Simulation summary

PBEsol ΔSCF on r²SCAN+rVV10 geometries predicts that a surface Ir atom (bonded to 9 Ir, and to C of the adsorbate; 0.1 Å above the adsorbate-free surface's top heavy atom) beside intact adsorbed CH3 on pristine Ir(111) (0.98 nm⁻² coverage) has a core-level Ir 4f7/2 binding energy (from the Fermi level, calibrated to one measured line) of 60.49 eV and a core-level Ir 4f7/2 binding-energy shift (relative to the substrate's own line) of -0.31 eV.